Task: estimate the rev-vdW-DF2 result for Cu(111) with adsorbed CH₃CH.
Answer: shortest adsorbate-to-substrate C–Cu bond distance 1.99 Å, length of the longest C-H bond within the adsorbed species 1.13 Å and adsorbate C–C bond length 1.52 Å